Simulation summary

ordered PbS₀.₅Se₀.₅(112̄0) slab (R3̄m), film thickness 6.4 Å | PET-OMat-S (machine-learned potential) | surface energy: 0.52 J/m²
InGaAl₂O₆(101̄0) slab (P3̄m1), film thickness 8.2 Å | DFT (PBEsol) | surface energy: 1.12 J/m²
In₅GaP₆(101̄0) slab (P31m), film thickness 12.5 Å | PET-MAD-S 1.6+D3(BJ) (machine-learned potential) | surface energy: 0.80 J/m²
In₃PAsSb(010) slab (Cm), film thickness 6.6 Å | optB86b-vdW (remark: doubtful: it includes the strain energy of another functional's geometry) | surface energy: 0.62 J/m²
baddeleyite (ZrO₂), (010) surface, film thickness 10.5 Å | DFT-LDA (remark: doubtful: it includes the strain energy of another functional's geometry) | surface energy: 2.60 J/m²; vs measured: ZrO2 (monoclinic, P21/c): mean surface energy 1.9 J/m² (surface enthalpy, derived from calorimetric data)
CuIn₄(110) slab (Ccce), film thickness 5.4 Å | PET-MAD-S 1.6 (machine-learned potential) | surface energy: 0.50 J/m²
wurtzite InAs(101̄0) slab (P6₃mc), film thickness 14.9 Å | DFT (PBE) (remark: doubtful: it includes the strain energy of another functional's geometry) | surface energy: 0.39 J/m²; vs measured: InAs (F-43m): surface energy 0.43 J/m² (single crystal, (110) face, indentation)
wurtzite ZnS(112̄0) slab (P6₃mc), film thickness 3.8 Å | PBEsol+D3(BJ) (remark: doubtful: it includes the strain energy of another functional's geometry) | surface energy: 0.65 J/m²
Co2NiSi6 (I4/mmm), (100) surface, 3.8 Å film | PET-OMat-S (machine-learned potential) | surface energy: 1.51 J/m²
Li₂MnO₂F(010) slab (Cc), film thickness 8.7 Å | LDA+U (remark: doubtful: it includes the strain energy of another functional's geometry) | surface energy: 1.70 J/m²
hexagonal CdTe(101̄0) slab, film thickness 8.1 Å | DFT (PBEsol) (remark: doubtful: it includes the strain energy of another functional's geometry) | surface energy: 0.30 J/m²
hcp Al(112̄0) slab, film thickness 5.7 Å | DFT-LDA | surface energy: 1.06 J/m²; vs measured: Al (fcc, Fm-3m): mean surface energy 1.169 J/m² (polycrystal, ultrasonic measurement)
YInN₂(001) slab (I4₁/amd), film thickness 7.0 Å | WC (remark: doubtful: it includes the strain energy of another functional's geometry) | surface energy: 1.15 J/m²
perovskite MgGeO₃(001) slab (Pnma), film thickness 9.9 Å | LAK (remark: doubtful: it includes the strain energy of another functional's geometry) | surface energy: 1.44 J/m²
Zn₆TeS₂Se₃(100) slab (C2), film thickness 6.0 Å | Stillinger-Weber (force field) | surface energy: 1.00 J/m²
Ga5As4Sb (Imm2), (010) surface, 10.2 Å film | PET-OMAD-S (machine-learned potential) | surface energy: 0.62 J/m²
ZrTiN2 (P4/mmm), (110) surface, 8.8 Å film | DFT (PBE) (remark: doubtful: it includes the strain energy of another functional's geometry) | surface energy: 1.20 J/m²
B2 AlPd(110) slab (Pm3̄m), film thickness 10.8 Å | PET-OMat-S (machine-learned potential) | surface energy: 1.09 J/m²
rock salt ZrN(001) slab (Fm3̄m), film thickness 6.8 Å | WC (remark: doubtful: it includes the strain energy of another functional's geometry) | surface energy: 1.60 J/m²
GaSb(110) slab, film thickness 8.6 Å | PET-OMAD-S (machine-learned potential) | surface energy: 0.52 J/m²
rock salt SnTe(001) slab (Fm3̄m), film thickness 6.3 Å | DFT (PBEsol) | surface energy: 0.19 J/m²
Sb₂InP₃(112̄0) slab (P6̄m2), film thickness 6.9 Å | PET-MAD-S 1.6 (machine-learned potential) | surface energy: 0.13 J/m²
Ta₃N₅(001) slab (Cmcm), film thickness 5.1 Å | DFT (PBEsol) | surface energy: 2.08 J/m²
ThSbTe(100) slab (P4/nmm), film thickness 8.8 Å | r²SCAN+SOC (remark: doubtful: it includes the strain energy of another functional's geometry) | surface energy: 0.68 J/m²